Crystal & Symmetry & Case & Theory & Work function [eV] \\
\hline
Ba6NO3F2 & C2/m & (010) surface, 5.9 Å film & r2SCAN & 2.19 \\
Sc$_{2}$SiS (11-20) surface & R-3m & 7.4 Å thick film & LDA & 4.10 \\
AlPdCaSi$_{2}$ (100) surface & I-4m2 & 4.1 Å thick film & LDA & 4.08 \\
In$_{2}$AuPd (110) surface & Fm-3m & 4.7 Å thick film & TM & 4.43 \\
Cu$_{2}$Sb$_{2}$Se$_{5}$ & C2/m & nanosheet, 2 monolayers & r2SCAN+D3(BJ) & 5.59 \\
CuWTa$_{2}$ & - & (110) thin film, roughly 9 Å in thickness, outermost Cu sites occupied by Pt & MS-B86bl & 4.74 \\
Ti$_{2}$Hf$_{2}$C$_{3}$N (11-20) surface & R-3m & 6.3 Å thick film & r2SCAN & 3.19 \\
Ti$_{6}$CSb$_{2}$ (101) surface & Fm-3m & 19.1 Å thick film & BEEF-vdW & 4.13 \\
InWO$_{4}$ (010) surface & Cmmm & 14.1 Å thick film & PBEsol & 4.54 \\
AlNiHf$_{4}$ (101) surface & P4/mcc & 4.1 Å thick film & HSE06 & 3.73 \\
Sc$_{2}$PBi (11-20) surface & R-3m & 9.5 Å thick film & BEEF-vdW & 4.38 \\
Au4Ag3In2 & C2/m & (001) surface, 8.4 Å film & HSEsol & 4.41 \\